Simulation summary

| crystal | symmetry | case | functional | result |
|---|---|---|---|---|
| NaGaSi | P6<sub>3</sub>/mmc, #194 | (11-20) surface, thickness t = 4.1 Å | DFT-PBEsol | surface energy 0.9 J/m2 |
| WMoSTeSe2 | Cm | - | LMBJ | electron effective mass 0.66 m_e |
| Ta<sub>2</sub>NbRu | Fm-3m, #225 | neutral vacant Nb site, 32-atom host supercell, chemical potentials taken from the elemental phases | DFT-PBEsol | formation energy 2.0 eV |
| CoPdNi<sub>3</sub> | R3m, #160 | (11-20) surface, thickness t = 7.6 Å | DFT-PBEsol | surface energy 2.3 J/m2 |
| MgSc<sub>2</sub>Fe | P4/mmm, #123 | - | MACE-MPA-0 (machine-learned potential) | formation energy -0.1 eV/atom |
| Mg<sub>5</sub>In | C2/m, #12 | substitutional Al impurity at the Mg site (site 3 of 3), on 1 of 45 sublattice sites | DFT-HSE06 | density of states within about 0.4 eV of the Fermi level 0.343 states/eV per atom |
| SrIr<sub>2</sub>SnSb | P4/nmm, #129 | (1 0 0) surface, thickness t = 6.6 Å | r2SCAN+SOC | work function 3.8 eV |
| La<sub>5</sub>PSe<sub>4</sub> | I4/mmm, #139 | - | DFT-HSE06 | computed band gap 0.0 eV |
| Ni3Ag6Sb2 | C2/m | - | DFT-PBEsol | density of states within about 0.4 eV of the Fermi level 0.537 states/eV per atom |
| FeCo4Ni3B4 | Amm2 | Ru substituting for Co (next to 4 B, 2 Co and 9 Ni), 1 in 12 | DFT-HSE06 | density of states within about 0.4 eV of the Fermi level 0.253 states/eV per atom; spin polarisation near the Fermi level -24.55 %; net spin moment of the cell 28.55 μB; largest spin moment on one atom 3.033 μB |
| MgLaPdAg | R3m, #160 | (11-20) surface, thickness t = 7.0 Å | DFT-PBEsol | work function 3.5 eV |
| In<sub>4</sub>PAsSb<sub>2</sub> | P3m1, #156 | (11-20) surface, thickness t = 8.8 Å | r2SCAN+rVV10 | ionization potential 5.1 eV |